Computed values

## indium sulfide In3S4 (No. 227)
DFT-r2SCAN results
formation energy: -0.68 eV/atom

## trifluorosulfonium tetrafluoroborate (No. 62)
HSE06+D3 results
formation energy: -2.27 eV/atom
measured: (SF3)(BF4) (phase not stated): formation enthalpy -2025 kJ/mol, or -2.332 eV/atom (298 K)

## chromium oxide Cr3O5 (No. 2)
r²SCAN+U results
formation energy: -2.18 eV/atom

## Ga26O3N21 (No. 6)
DFT-r2SCAN results
formation energy: -0.63 eV/atom